First-principles data

In₅PAs₂Sb₂ (space group Imm2, no. 44), (100) face, 4.4 Å slab by PBEsol → electron affinity χ 3.66 eV
Y4PdAg2Ga (space group R-3m), (10-10) surface, 7.2 Å film by HSE06 (remark: doubtful: it includes the strain energy of another functional's geometry) → γ_surf 1.16 J m⁻²
SnGa₂Te (space group I4̄2d, no. 122), (110) face, 10.9 Å slab by LDA (remark: doubtful: it includes the strain energy of another functional's geometry) → γ_surf 0.59 J m⁻²
Al₅Cu₂Co₂Ru (space group Amm2, no. 38) by SevenNet-l3i5 (machine-learned potential) → cell volume per atom 12.7 Å^3/atom